crystal; method; theoretical bandgap [eV]; measured
CaF2-type iron disilicide; r2SCAN; 0.00; FeSi2 (β, Cmce): band gap 0.85 eV (direct)
olivine-type Ca2SnS4; HSE06; 3.52; Ca2SnS4 (orthorhombic): band gap 2.32 eV